Simulation summary

## aqueous reaction HCl + [Si(OH)3(OGa(OH)3)]⁻ → Si(OH)4 + [GaCl(OH)3]⁻, 1 M in pure H2O, no dissociation, no explicit solvent waters
PBE0-D3(BJ)/SMD//B3LYP-D4 results
remark: checked against only a few measurements
reaction free energy at 25 °C: -61.1 kJ/mol

## gaseous GaH(OH), name: hydrido(hydroxo)gallium
ωB97X-D3(BJ) results
harmonic normal-mode frequency no. 1 of 6 counted from the lowest: 433 cm^-1
harmonic normal-mode frequency no. 2 of 6 counted from the lowest: 526 cm^-1
harmonic normal-mode frequency no. 3 of 6 counted from the lowest: 674 cm^-1
harmonic normal-mode frequency no. 4 of 6 counted from the lowest: 798 cm^-1
harmonic normal-mode frequency no. 5 of 6 counted from the lowest: 1822 cm^-1
harmonic normal-mode frequency no. 6 of 6 counted from the lowest: 3912 cm^-1

## the first transition state in the aqueous cleavage of the Y-O bond of YCl2(H2O)-OY(OH)2(H2O) (a cluster model of Y2O3) by HF2⁻, 3 further explicit waters, etchant at 1 mol/L, a path on which the metal first binds the new group; at this point: Y-F forms
ωB97M-V/SMD//B3LYP-D4 results
WBI of the Y–O bond to the leaving group: 0.45
partial charge on the central Y from IAO population analysis: 1.24 e
IAO atomic charge on the departing O atom: -0.84 e
Wiberg index for the partially formed Y-F bond: 0.12

## m-phase Hf0.5Zr0.5O2 (P21/c), W dopant at 6.25% of cation sites, compensating cation vacancies at 3.12% of cation sites, no applied stress, one SQS realization with cell contents Zr15Hf14W2O64
LDA results
remark: not checked against measurements
ΔE vs. Pca2_1: -36.3 meV per formula unit

## amorphous In-Ga-Zn oxide (In:Ga:Zn = 2:1:3), metal with a share of the trapped electrons at an O vacancy (charge 0)
HSE06 ΔSCF on r2SCAN geometries results
remark: not checked against measurements; a learned potential made the glass; some sites may ionize in a larger cell; some sites include a lasting rearrangement of the glass
In 3d XPS binding-energy shift from the element's average in the defect-free film (mean over 8 In-occupied sites): -0.55 eV
In 3d XPS binding-energy shift from the element's average in the defect-free film (lowest of 8 sites occupied by In): -0.85 eV
ΔBE(In 3d) relative to the In mean in the defect-free film (max of 8 In sites): 0.01 eV
1-sigma scatter of the In 3d core-electron binding energy shift (ΔCEBE) across 8 sites where the atom concerned is indium: 0.28 eV
avg. ΔBE(In 3d) (3 sites bonded to 3 O, vs. mean In BE of the defect-free film): -0.44 eV
avg. ΔBE(In 3d) (3 sites bonded to 5 O, vs. mean In BE of the defect-free film): -0.68 eV

## α-Al2O3 (R-3c), Y_{Al}
HSE results
highest thermodynamically stable charge state: 1 e
lowest stable net charge: 0.00 e

## clean Co(0001) surface, reaction MoO2Cl2 → MoO2Cl* + Cl* at a full inhibitor layer of (dimethylamino)trimethylsilane (bound by SiMe3(NMe2) → SiC5H14N* + ½ H2; 2.0 per nm²), 1.47 nm² surface unit cell
rev-vdW-DF2//r2SCAN+rVV10 results
remark: not checked against measurements
E(adsorbed products) − E(separated reactants): -2.69 eV

## nitrogen vacancy (V_N) in the vicinity of the SiO2/GaN(1-100) interface, 4.4 Å into the GaN from interface 2, at a site bonded to 4 Ga, Fermi level at the VBM of GaN, against N2 molecules
HISS results
remark: one site in one model; not checked against measurements
formation energy, charge state +3: -0.32 eV
formation energy, charge state +2: 0.38 eV
formation energy, charge state +1: 1.09 eV
formation energy, charge state 0: 4.53 eV
formation energy, charge state -1: 8.15 eV